Within r2SCAN meta-GGA, Si substituting for Al at the coincidence interface of RuAl(110) with N-terminated TiN(111) (one solute atom per 1.64 nm², matched at 13:21 surface cells, rotated by 11.3°, TiN strained by 1.7% and -1.2%) (remark: not checked against measurements; an idealized interface, with no sites tried inside the TiN; the host has moments that may be an artifact) is found to have a fracture-surface segregation energy of a substitutional solute relative to bulk RuAl, solute on the RuAl side (negative if bound) of -0.10 eV.
Within r2SCAN meta-GGA, S_Al substitutional defect at the coincidence-site interface of RuAl(110) and Ta-terminated WC-structured TaN(0001) (one solute per 1.51 nm² of interface, lattice-matched at 6:10 surface cells with a 24.7° twist, mismatch strain of 1.6% and -0.5% taken up by TaN) (remark: not checked against measurements; an idealized interface, with no sites tried inside the TaN; the host has moments that may be an artifact; may not be fully relaxed; the conductor would break within itself first) is found to have a FS segregation energy on the TaN side of the fracture with respect to substitutional solute in bulk RuAl (negative favors segregation) of -2.17 eV.